Crystal, Space group, Theory, Calculated band gap [eV]
MgH4O2Br2, C2/m, r²SCAN, 5.11